Computed values

Ta(CH3)(NH)Cl* + CH3* formation from Ta(CH3)2(NH)Cl* on the (10-11) plane of ε-TaN with a terminating N layer by rev-vdW-DF2 => Ta-C distance in the transition state (breaking bond) 3.30 Å, magnitude of the transition state's imaginary frequency (rigid slab) 149 cm-1, net Bader charge on the adsorbate in the transition state -0.76 e, zero-point correction to the forward barrier -0.05 eV